Calculated properties

Calculations on PtHf₂Si₂ (P4/mbm, tetragonal) with r²SCAN yield an a-axis lattice constant of 6.345 Å and a unit-cell parameter c of 4.056 Å. With PBEsol, we obtain for NiPdCo₂ (P6̄m2, hexagonal) an a-axis lattice constant of 2.567 Å and a unit-cell parameter c of 16.32 Å. With r²SCAN, we obtain for Sb substituting for Hf (site 1 of 2) in Pb3Hf2TiO9 (P3m1) (1 in 4) an a-axis lattice constant of 5.760 Å and a ΔV/V (per-atom volumes) of 0.975 %. Calculations on Hg substituting for Zn in Rh4NiZnIn2 (P4/mmm) (1 in 4) with r²SCAN yield an a-axis lattice constant of 4.394 Å, a unit-cell parameter c of 6.195 Å, a mean distance between the dopant and its 8 nearest neighbours of 2.760 Å and a ΔV/V (per-atom volumes) of 1.557 %. With r²SCAN+rVV10, we obtain for P2WO8 (P-1) an a-axis lattice constant of 5.148 Å, a cell parameter along the b axis of 6.901 Å and a unit-cell parameter c of 8.114 Å. With HSE06, we obtain for an antimony-on-magnesium substitution (Sb_{Mg}) in β-NaFeO2-type magnesium silicon nitride (25% Sb doping) an a-axis lattice constant of 5.314 Å, a cell parameter along the b axis of 6.676 Å, a unit-cell parameter c of 5.120 Å and a ΔV/V (per-atom volumes) of 7.372 %. Calculations on a nitrogen-on-carbon substitution (N_{C}) in ZnMn₂C (R3̄m, rhombohedral) (1-in-7 replacement) with r²SCAN yield an a-axis lattice constant of 2.845 Å, a unit-cell parameter c of 19.25 Å, a mean distance between the dopant and its 6 nearest neighbours of 1.977 Å and a ΔV/V (per-atom volumes) of -0.310 %. With r²SCAN, we obtain for a silver-on-aluminum substitution (Ag_{Al}) in MAX-phase AlTi₂N (12.5% Ag doping) an a-axis lattice constant of 2.985 Å, a unit-cell parameter c of 13.65 Å, a mean distance between the dopant and its 12 nearest neighbours of 2.925 Å and a ΔV/V (per-atom volumes) of 0.754 %.